Calculated properties

## CaRhZn in Pnma
DFT (PBEsol) results
lowest optical phonon at the zone centre (negative if imaginary): 43.11 cm⁻¹

## Fe5Pt5Pd2 in C2/m
EAM (force field) results
lowest optical phonon at the zone centre (negative if imaginary): 52.10 cm⁻¹

## Li2SeI6 in No. 148
MACE-MPA-0+D3(BJ) (machine-learned potential) results
lowest optical phonon at the zone centre (negative if imaginary): 54.78 cm⁻¹

## MoRh4Pt4 in I4/mmm
DFT (PBEsol) results
lowest optical phonon at the zone centre (negative if imaginary): 111.7 cm⁻¹

## Zr4Ru in No. 87
DFT (PBEsol) results
lowest optical phonon at the zone centre (negative if imaginary): 91.60 cm⁻¹

## chalcopyrite ZnGeN2
MACE-MPA-0 (machine-learned potential) results
lowest optical phonon at the zone centre (negative if imaginary): 159.0 cm⁻¹

## CdHg3ZnSe5 in Imm2
PET-MAD-S 1.6 (machine-learned potential) results
lowest optical phonon at the zone centre (negative if imaginary): 19.10 cm⁻¹

## MgNi2Ga in P4/mmm
DFT (PBEsol) results
lowest optical phonon at the zone centre (negative if imaginary): 163.9 cm⁻¹

## NbNi2 in I4/mmm
MACE-MPA-0 (machine-learned potential) results
lowest optical phonon at the zone centre (negative if imaginary): 161.9 cm⁻¹

## Y2ScZn in No. 99
PET-OMAD-S (machine-learned potential) results
lowest optical phonon at the zone centre (negative if imaginary): 101.0 cm⁻¹

## TiNi4Cu3 in No. 139
PET-OMat-S (machine-learned potential) results
lowest optical phonon at the zone centre (negative if imaginary): 146.1 cm⁻¹

## YAlC in No. 63
PET-OMAD-S (machine-learned potential) results
lowest optical phonon at the zone centre (negative if imaginary): 156.5 cm⁻¹

## BaMgCu in No. 129
PET-OMat-S (machine-learned potential) results
lowest optical phonon at the zone centre (negative if imaginary): 44.09 cm⁻¹

## Ta2Co6B in No. 225
DFT (PBEsol) results
lowest optical phonon at the zone centre (negative if imaginary): 93.30 cm⁻¹

## RhPt2B in No. 59
SevenNet-l3i5 (machine-learned potential) results
lowest optical phonon at the zone centre (negative if imaginary): 46.15 cm⁻¹

## Cd3Zn2Se2Te3 in No. 160
Stillinger-Weber (force field) results
lowest optical phonon at the zone centre (negative if imaginary): 34.34 cm⁻¹

## Pb5CdS6 in No. 12
DFT-LDA results
lowest optical phonon at the zone centre (negative if imaginary): 55.05 cm⁻¹

## BaAgGaGe2 in I-4m2
DFT-LDA results
lowest optical phonon at the zone centre (negative if imaginary): -30.22 cm⁻¹

## BaCu2Al in No. 194
DFT (PBEsol) results
lowest optical phonon at the zone centre (negative if imaginary): 32.49 cm⁻¹

## V3Mo in No. 71
DFT (PBEsol) results
lowest optical phonon at the zone centre (negative if imaginary): 210.9 cm⁻¹

## Pd7SnGe2 in No. 139
PET-MAD-S 1.6 (machine-learned potential) results
lowest optical phonon at the zone centre (negative if imaginary): 68.86 cm⁻¹

## SrMgHfPt2 in No. 119
DFT (PBEsol) results
lowest optical phonon at the zone centre (negative if imaginary): 93.43 cm⁻¹

## HfZrAg in No. 129
MACE-MPA-0 (machine-learned potential) results
remark: doubtful: it relaxed to a cell whose proportions differ from the given one's by over 8%
lowest optical phonon at the zone centre (negative if imaginary): 67.49 cm⁻¹

## VMn5Ga4 in No. 123
DFT (PBEsol) results
lowest optical phonon at the zone centre (negative if imaginary): 74.02 cm⁻¹